Relaxed structures from a DFT study of N on O's site near the interface of Al2O3 on GaN(0001)

They can include metastable forms and reference structures, such as a clean host or a free molecule. Learned potentials proposed many of the starting structures, and made any amorphous part.

A periodic cell (Al52Ga75H4N76O78, charge +2, net moment 1 μB), relaxed in HSE06:
285
Lattice="11.4785 0 0 -0.4415 11.47 0 -0.3313 -0.3754 23.6772" pbc="T T T"
N 5.561 3.223 0.005
N 8.713 2.438 0.139
N 2.498 4.008 0.077
N 10.926 4.781 0.099
N 7.826 5.476 0.06
N 0.774 10.078 0.051
N 6.511 0.155 0.241
N 0.312 1.68 0.196
N 4.718 6.26 0.175
N 6.932 8.537 0.156
N 3.868 9.344 0.171
N 1.652 7.056 0.259
N 10.015 7.815 0.309
N 9.13 10.876 0.284
Ga 5.129 1.464 0.677
Ga 2.133 2.195 0.69
Ga 7.326 3.717 0.685
Ga 4.278 4.462 0.75
Ga 2.519 10.613 0.742
Ga 10.453 3.009 0.756
Ga 1.188 5.237 0.786
Ga 9.552 5.985 0.796
Ga 6.524 6.736 0.773
Ga 3.446 7.562 0.819
Ga 0.312 8.348 0.835
Ga 5.632 9.811 0.812
Ga 10.941 11.329 0.794
Ga 8.275 0.71 0.853
Ga 8.656 9.073 0.881
N 5.167 1.426 2.671
N 2.095 2.193 2.671
N 10.485 2.965 2.717
N 7.377 3.716 2.688
N 4.288 4.48 2.718
N 1.206 5.254 2.74
N 6.511 6.773 2.737
N 2.524 10.607 2.711
N 10.935 11.364 2.741
N 8.269 0.676 2.784
N 9.592 6.001 2.755
N 3.418 7.55 2.76
N 0.333 8.318 2.775
N 8.701 9.078 2.809
N 5.626 9.837 2.757
Ga 3.414 0.921 3.337
Ga 5.623 3.198 3.332
Ga 6.492 0.164 3.366
Ga 0.336 1.687 3.351
Ga 8.716 2.468 3.366
Ga 2.53 3.965 3.355
Ga 10.926 4.736 3.385
Ga 7.825 5.485 3.366
Ga 4.747 6.259 3.362
Ga 1.655 7.03 3.393
Ga 10.038 7.788 3.389
Ga 6.938 8.552 3.406
Ga 3.854 9.341 3.374
Ga 0.779 10.1 3.398
Ga 9.165 10.867 3.398
N 6.508 0.16 5.315
N 3.411 0.92 5.295
N 0.331 1.683 5.311
N 8.731 2.455 5.322
N 5.631 3.207 5.294
N 2.529 3.973 5.317
N 10.931 4.738 5.339
N 7.836 5.505 5.322
N 4.751 6.277 5.319
N 1.654 7.032 5.343
N 10.045 7.795 5.343
N 3.858 9.342 5.326
N 0.771 10.096 5.342
N 9.172 10.863 5.347
N 6.952 8.569 5.35
Ga 5.174 1.428 5.939
Ga 7.395 3.723 5.946
Ga 4.305 4.487 5.925
Ga 11.376 -0.092 5.987
Ga 8.276 0.669 5.958
Ga 2.089 2.188 5.959
Ga 10.495 2.956 5.979
Ga 1.211 5.252 5.983
Ga 9.6 6.012 5.972
Ga 6.517 6.784 5.967
Ga 3.422 7.556 5.956
Ga 0.328 8.313 5.979
Ga 8.725 9.079 5.981
Ga 5.624 9.852 5.966
Ga 2.532 10.616 5.968
N -0.084 -0.101 7.942
N 8.289 0.657 7.906
N 5.175 1.419 7.882
N 2.089 2.184 7.914
N 10.512 2.951 7.941
N 7.413 3.719 7.893
N 4.319 4.495 7.872
N 9.608 6.008 7.925
N 6.537 6.798 7.923
N 3.43 7.563 7.908
N 0.336 8.307 7.929
N 8.742 9.078 7.936
N 5.634 9.856 7.915
N 2.529 10.613 7.914
N 1.217 5.254 7.954
Ga 8.734 2.433 8.54
Ga 5.641 3.198 8.481
Ga 2.567 3.959 8.51
Ga 4.761 6.282 8.5
Ga 3.864 9.358 8.544
Ga 6.518 0.174 8.552
Ga 3.419 0.918 8.559
Ga 0.342 1.667 8.611
Ga 10.914 4.741 8.59
Ga 7.847 5.497 8.551
Ga 1.672 7.056 8.554
Ga 10.057 7.784 8.575
Ga 6.967 8.601 8.553
Ga 0.784 10.077 8.594
Ga 9.185 10.87 8.572
N 5.645 3.194 10.405
N 6.509 0.205 10.493
N 3.401 0.924 10.509
N 8.738 2.432 10.475
N 2.607 3.954 10.463
N 7.828 5.494 10.516
N 4.776 6.297 10.451
N 1.699 7.054 10.533
N 10.061 7.764 10.525
N 6.974 8.64 10.527
N 3.856 9.385 10.483
N 9.214 10.879 10.516
N 0.34 1.654 10.607
N 10.916 4.75 10.582
N 0.795 10.028 10.557
Ga 4.382 4.486 11.002
Ga 1.28 5.237 10.98
Ga 6.545 6.833 11.027
Ga 5.168 1.46 11.121
Ga 10.453 2.931 11.142
Ga 7.386 3.68 11.061
Ga 3.478 7.607 11.079
Ga 8.78 9.113 11.103
Ga 5.609 9.922 11.133
Ga -0.07 -0.169 11.239
Ga 8.284 0.655 11.202
Ga 2.122 2.203 11.165
Ga 0.329 8.25 11.208
Ga 2.528 10.621 11.193
Ga 9.552 6.027 11.257
H 8.322 0.554 12.741
O 4.95 4.605 12.821
O 1.443 5.13 12.818
O 7.309 3.284 12.873
O 6.479 7.098 12.944
O 3.889 7.563 12.891
O 5.271 10.104 12.949
O 4.906 1.668 12.964
O 1.858 2.483 13.021
O 9.005 8.988 12.952
O 2.527 10.919 13.043
O 10.375 3.063 13.072
O 9.093 6.22 13.076
O -0.252 10.829 13.054
O 0.191 7.911 13.157
Al 4.942 6.223 13.425
Al 0.556 3.662 13.628
Al 8.08 7.665 13.707
Al 5.639 3.148 13.787
Al 4.564 -0.173 13.907
Al 0.886 6.434 13.855
Al 8.693 3.107 13.967
Al 5.086 8.665 14.041
Al 10.574 9.394 13.97
Al 1.164 11.221 14.273
O -0.263 5.101 14.453
Al 2.794 2.462 14.558
O 8.729 1.538 14.819
Al 9.674 5.846 14.839
O 6.852 8.651 14.928
O 4.171 3.489 14.973
O 5.618 0.586 15.114
O 3.115 0.79 15.128
O 8.666 4.467 15.105
N 4.679 6.83 15.117
O 9.245 7.566 15.14
O 4.096 9.697 15.073
O 9.473 10.375 15.139
O 0.497 0.898 15.186
O 0.692 9.712 15.178
O 6.693 3.068 15.304
O 1.332 3.327 15.311
Al 10.204 0.643 15.357
O 1.63 6.216 15.44
Al 7.097 1.308 15.691
O 5.906 6.218 15.655
Al 7.981 9.771 15.854
Al 0.456 4.951 16.215
Al 3.14 6.62 16.216
O 7.783 -0.24 16.541
Al 7.427 4.393 16.473
Al 4.582 0.902 16.571
O 10.544 6.017 16.581
Al 6.775 7.475 16.604
Al 0.674 2.056 16.707
Al 4.414 3.937 16.706
O 10.394 1.58 16.839
O 2.581 8.215 16.829
Al 0.988 9.151 16.817
Al 4.029 9.285 16.753
Al 9.529 7.451 17.045
O 7.91 6.135 17.154
O 8.071 8.627 17.178
O 6.193 1.489 17.314
O 3.806 2.381 17.287
O 3.283 5.236 17.326
O 5.293 8.159 17.44
O 10.819 8.748 17.351
O 0.303 3.705 17.491
O 5.921 4.354 17.526
O 3.977 10.85 17.559
O 8.635 3.832 17.731
Al 7.176 0.36 18.115
O 1.584 1.405 18.12
Al 9.541 2.434 18.085
O 1.525 9.859 18.421
Al 8.861 5.386 18.689
O 8.532 1.16 18.807
O 9.626 7.103 18.896
Al 3.272 2.322 18.98
Al 10.312 9.364 18.968
Al 1.557 -0.015 19.192
Al 5.008 7.698 19.157
O -0.613 11.063 19.166
Al 5.821 4.587 19.303
Al 2.874 5.355 19.328
O 1.556 6.634 19.289
O 5.941 10.76 19.268
Al 0.307 3.555 19.358
O 2.153 3.703 19.383
O 4.591 6.012 19.423
Al 4.109 10.682 19.44
O 10.632 2.204 19.466
O 10.581 4.919 19.5
O 3.681 8.838 19.455
O 8.753 10.113 19.463
Al 1.853 8.439 19.601
Al 9.915 0.508 19.722
O 3.371 0.608 19.661
O 4.762 3.213 19.746
O 7.467 5.094 19.805
Al -0.309 6.633 19.77
O 6.497 8.068 19.94
Al 7.158 9.645 19.864
O 0.023 8.491 20.009
O 1.53 -0.31 21.123
O 0.518 3.647 21.296
O 2.966 5.202 21.298
O 9.349 0.633 21.44
O 6.696 2.053 21.401
O 1.966 8.61 21.434
O 3.943 10.614 21.355
O 10.749 6.335 21.541
O 3.353 2.282 21.609
Al 5.194 2.902 21.594
O 8.923 3.818 21.627
O 5.734 4.749 21.564
O 7.241 9.727 21.64
Al 3.111 0.456 21.683
Al 7.557 5.087 21.685
O 7.993 6.89 21.746
O 4.796 7.637 21.717
Al 2.206 3.669 21.843
O 10.035 9.242 21.803
Al 0.431 9.571 21.773
Al 8.318 2.112 21.928
Al 10.566 4.521 21.853
Al 6.612 8.049 21.895
Al 4.423 5.892 21.986
Al 3.598 8.979 21.984
Al 8.762 10.458 22.133
Al 9.599 7.513 22.16
H 6.216 -0.242 22.899
H -0.046 1.285 22.854
H 1.317 6.707 22.917
N 3.06 0.496 23.664

A periodic cell (Al52Ga75H4N75O79), relaxed in r2SCAN:
285
Lattice="11.4785 0 0 -0.4415 11.47 0 -0.3313 -0.3754 23.6772" pbc="T T T"
N 5.559 3.222 0.006
N 2.488 4.007 0.044
N 0.765 10.076 0.03
N 8.706 2.442 0.128
N 10.908 4.787 0.123
N 7.818 5.484 0.058
N 6.925 8.54 0.146
N 6.506 0.156 0.237
N 0.306 1.682 0.19
N 4.7 6.266 0.185
N 3.864 9.351 0.18
N 1.643 7.057 0.256
N 9.998 7.817 0.307
N 9.116 10.877 0.28
Ga 5.126 1.47 0.678
Ga 2.134 2.199 0.68
Ga 7.319 3.725 0.689
Ga 4.27 4.457 0.742
Ga 2.51 10.618 0.741
Ga 10.445 3.006 0.765
Ga 1.189 5.231 0.784
Ga 9.534 5.989 0.815
Ga 6.515 6.737 0.776
Ga 3.437 7.566 0.83
Ga 0.301 8.348 0.831
Ga 5.632 9.812 0.819
Ga 10.935 11.327 0.785
Ga 8.269 0.718 0.856
Ga 8.644 9.074 0.888
N 5.167 1.429 2.675
N 2.097 2.199 2.666
N 10.487 2.968 2.723
N 7.379 3.723 2.693
N 4.285 4.484 2.717
N 1.209 5.257 2.741
N 6.509 6.778 2.743
N 2.522 10.612 2.712
N 10.938 11.366 2.735
N 8.27 0.682 2.786
N 9.592 6.005 2.77
N 3.414 7.556 2.769
N 0.333 8.321 2.773
N 8.701 9.08 2.815
N 5.628 9.842 2.763
Ga 3.411 0.928 3.338
Ga 0.34 1.692 3.349
Ga 5.62 3.209 3.33
Ga 6.49 0.171 3.368
Ga 8.714 2.479 3.369
Ga 2.53 3.973 3.361
Ga 10.929 4.744 3.391
Ga 7.821 5.492 3.374
Ga 4.743 6.264 3.363
Ga 1.653 7.033 3.399
Ga 10.04 7.793 3.397
Ga 6.936 8.556 3.412
Ga 3.851 9.348 3.376
Ga 0.779 10.102 3.401
Ga 9.166 10.873 3.392
N 6.517 0.165 5.323
N 3.417 0.923 5.306
N 0.345 1.687 5.316
N 8.743 2.466 5.328
N 5.639 3.219 5.299
N 2.539 3.981 5.33
N 7.846 5.512 5.335
N 4.758 6.282 5.325
N 3.865 9.342 5.333
N 9.188 10.867 5.342
N 10.948 4.746 5.354
N 1.665 7.033 5.356
N 10.063 7.796 5.355
N 6.962 8.573 5.362
N 0.784 10.093 5.353
Ga 8.297 0.673 5.942
Ga 5.184 1.439 5.933
Ga 4.316 4.495 5.938
Ga 11.392 -0.091 5.985
Ga 2.103 2.197 5.968
Ga 10.512 2.961 5.981
Ga 7.406 3.727 5.953
Ga 1.229 5.256 6.009
Ga 9.614 6.012 5.982
Ga 6.525 6.783 5.974
Ga 3.434 7.555 5.967
Ga 0.348 8.308 5.998
Ga 8.744 9.081 5.975
Ga 5.631 9.853 5.967
Ga 2.548 10.613 5.978
N -0.059 -0.099 7.945
N 8.323 0.663 7.89
N 5.188 1.441 7.88
N 2.111 2.2 7.934
N 10.537 2.962 7.949
N 7.428 3.727 7.907
N 4.334 4.512 7.892
N 9.627 6.008 7.945
N 6.546 6.8 7.934
N 3.448 7.56 7.925
N 8.775 9.08 7.93
N 5.641 9.859 7.923
N 2.555 10.604 7.935
N 1.246 5.264 7.998
N 0.368 8.298 7.961
Ga 6.544 0.195 8.502
Ga 8.757 2.44 8.533
Ga 5.65 3.22 8.499
Ga 4.773 6.293 8.545
Ga 6.996 8.605 8.532
Ga 3.435 0.92 8.555
Ga 0.362 1.672 8.615
Ga 2.599 3.971 8.56
Ga 10.94 4.749 8.615
Ga 7.859 5.508 8.569
Ga 1.714 7.062 8.621
Ga 10.08 7.785 8.59
Ga 3.877 9.335 8.58
Ga 0.802 10.079 8.605
Ga 9.208 10.872 8.57
N 6.553 0.244 10.428
N 5.656 3.221 10.426
N 3.421 0.914 10.505
N 8.77 2.438 10.466
N 2.658 3.966 10.53
N 7.84 5.513 10.54
N 4.799 6.315 10.497
N 10.092 7.763 10.545
N 7.014 8.66 10.485
N 3.884 9.337 10.546
N 9.242 10.879 10.516
N 0.368 1.652 10.611
N 10.951 4.756 10.618
N 1.771 7.063 10.634
N 0.817 10.026 10.57
Ga 1.319 5.241 11.048
Ga 5.662 9.961 11.021
Ga 5.199 1.461 11.075
Ga 7.413 3.685 11.062
Ga 4.441 4.529 11.125
Ga 6.555 6.866 11.069
Ga 8.803 9.114 11.119
Ga 8.312 0.664 11.193
Ga 2.149 2.199 11.177
Ga 10.481 2.927 11.15
Ga 0.359 8.25 11.241
Ga 2.555 10.609 11.194
Ga -0.048 -0.171 11.251
Ga 9.568 6.029 11.277
Ga 3.567 7.571 11.297
H 8.334 0.517 12.721
O 7.35 3.197 12.841
O 5.356 10.268 12.828
O 4.941 1.61 12.909
O 5.128 4.665 12.901
O 1.46 5.138 12.899
O 6.505 7.369 12.896
O 1.822 2.451 13.03
O 9.026 8.972 12.966
O 2.546 10.891 13.043
O 10.39 3.031 13.078
O 9.076 6.19 13.093
O -0.25 10.812 13.067
O 4.106 7.484 13.18
O 0.194 7.91 13.179
Al 0.544 3.66 13.659
Al 8.092 7.638 13.745
Al 4.604 -0.131 13.848
Al 5.654 3.091 13.754
Al 5.327 8.798 13.781
Al 0.839 6.435 13.92
Al 8.704 3.062 13.966
Al 5.178 6.104 13.951
Al 10.56 9.368 13.997
Al 1.169 11.198 14.274
O -0.294 5.083 14.486
Al 2.731 2.396 14.571
O 8.716 1.492 14.805
O 4.174 3.289 14.874
Al 9.638 5.819 14.851
O 6.879 8.742 14.895
O 4.264 9.615 14.957
O 5.607 0.61 15.107
O 3.089 0.728 15.126
O 8.757 4.375 15.125
O 6.627 6.143 15.122
O 9.331 7.577 15.14
O 0.495 0.9 15.187
O 6.714 3.075 15.248
O 0.691 9.707 15.186
O 9.472 10.379 15.166
O 1.321 3.326 15.339
Al 10.203 0.645 15.355
O 4.121 5.817 15.371
O 1.376 6.34 15.596
Al 7.081 1.346 15.7
Al 7.961 9.827 15.878
Al 7.349 4.535 16.311
Al 0.351 4.951 16.289
Al 2.913 6.553 16.354
Al 6.825 7.407 16.436
Al 4.542 0.992 16.538
Al 4.236 4.184 16.481
O 7.743 -0.203 16.569
Al 4.084 9.289 16.636
Al 0.647 2.056 16.717
O 10.418 5.947 16.677
O 10.362 1.584 16.841
O 2.614 8.256 16.774
Al 0.996 9.158 16.823
Al 9.513 7.467 17.064
O 8.051 8.624 17.134
O 3.749 2.51 17.206
O 7.908 6.173 17.225
O 6.141 1.548 17.319
O 5.787 4.538 17.335
O 5.279 8.011 17.255
O 10.835 8.736 17.364
O 0.262 3.681 17.531
O 2.981 5.199 17.502
O 3.98 10.849 17.472
O 8.518 3.83 17.698
Al 7.113 0.409 18.126
O 1.578 1.383 18.087
Al 9.474 2.462 18.066
O 1.539 9.859 18.428
Al 8.82 5.382 18.653
O 8.485 1.178 18.813
Al 3.266 2.351 18.909
O 9.61 7.194 18.945
Al 5.015 7.657 19.026
Al 10.274 9.324 18.988
Al 5.778 4.595 19.129
Al 1.54 -0.016 19.184
O 5.903 10.759 19.241
O -0.633 11.047 19.162
O 1.508 6.644 19.324
Al 0.245 3.556 19.394
Al 2.816 5.334 19.356
O 4.559 6.002 19.388
O 3.697 8.807 19.366
O 8.716 10.122 19.426
Al 4.075 10.662 19.373
O 10.581 2.204 19.456
O 2.102 3.643 19.498
O 10.53 4.946 19.474
O 3.381 0.623 19.61
Al 1.863 8.437 19.609
Al 9.882 0.5 19.694
O 4.764 3.233 19.688
O 7.396 5.083 19.767
Al -0.338 6.65 19.79
Al 7.124 9.643 19.829
O 6.46 8.066 19.876
O 0.033 8.525 20.047
O 1.535 -0.3 21.105
O 0.451 3.652 21.32
O 2.938 5.22 21.299
O 3.929 10.599 21.312
O 9.326 0.627 21.424
O 6.68 2.04 21.377
O 1.989 8.617 21.429
O 3.375 2.284 21.601
Al 5.19 2.92 21.561
O 8.891 3.829 21.613
O 5.7 4.744 21.613
O 10.724 6.336 21.554
O 7.212 9.722 21.609
Al 3.126 0.461 21.664
Al 7.507 5.084 21.653
O 7.962 6.888 21.715
O 4.788 7.637 21.723
Al 0.42 9.566 21.749
Al 2.181 3.655 21.787
O 9.996 9.242 21.789
Al 8.301 2.111 21.917
Al 10.523 4.532 21.904
Al 6.585 8.047 21.877
Al 4.402 5.896 21.998
Al 3.608 8.983 22.001
Al 8.729 10.459 22.13
Al 9.563 7.515 22.16
H -0.055 1.292 22.846
H 6.213 -0.238 22.892
H 1.319 6.706 22.912
N 3.058 0.495 23.648
